First-principles data

Calculations on neutral V_O in Sc2O2Se [I4/mmm] (25-atom cell) with HSE06+D3(BJ)-ATM yield a calculated largest gap near EF of 1.192 eV and a calculated HOMO-LUMO gap of 0.662 eV.
With PBEsol, we obtain for rutile-type silica(100) (14.7 Å film) a surface energy σ of 1.31 J/m2. Experimentally, SiO2 (amorphous) has a mean surface energy of 0.26 J/m² (siloxane (Si-O-Si) surface).
With PBE, we obtain for Tl substituting for Cd in CdSnS3 [R-3] (1 in 6) an a of 6.659 Å, a length of lattice vector c of 18.25 Å, a mean dopant–neighbour distance over the 3 closest atoms of 2.750 Å and a volume change per atom of 2.132 %.
Calculations on beta-silicon nitride(0001) (7.3 Å film) with PBE+D3(BJ) (remark: doubtful: it includes the strain energy of another functional's geometry) yield a surface energy σ of 3.07 J/m2. Measurements on Si3N4 (phase not stated) find a mean surface energy of 1.8 J/m² (clean powder surface).
Calculations on GaAl2 [I4/mmm] with LDA (remark: doubtful: it includes the strain energy of another functional's geometry) yield a formation energy of 0.03 eV atom⁻¹.
With MACE-MPA-0 (machine-learned potential), we obtain for neutral Li_i in lithium [Im-3m] (32-atom cell, from the pure elements) an E_form of 0.70 eV.
Calculations on PbAs2O6 [P-31m] with LAK yield a mean atomic volume of 13.0 Å³ per atom.
With LDA, we obtain for Co2NiSi6 [C2/m] a DOS within ~0.4 eV of EF of 0.255 states/eV per atom.
Calculations on HfMoN2 [P-6m2] with PBEsol yield a lowest optical phonon frequency at Γ (imaginary shown as negative) of 94.15 cm-1.
With HSE06@PBE, we obtain for ordered ZnS0.5Te0.5(11-20) [P3m1] (8.1 Å film) a calculated band gap of 2.85 eV. Experiment gives bulk ZnS0.5Te0.5 (alloy) a band gap of 2.36 eV.
With PBEsol, we obtain for dhcp silver(0001) (11.7 Å film) (remark: doubtful: the k-mesh, or the interpolation on it, may be too coarse) an electron work function of 4.57 eV. Experiment gives Ag (phase not stated) a work function of 4.3 eV (in vacuum).
Calculations on Ru4GeP [P4mm] with PET-OMat-S (machine-learned potential) yield a mean atomic volume of 14.3 Å³ per atom.